Computed values

| Crystal | Space group | Method | Volume [Å³/atom] |
|---|---|---|---|
| Ge₄SeS₃ | Pm | r2SCAN+rVV10 | 21.7 |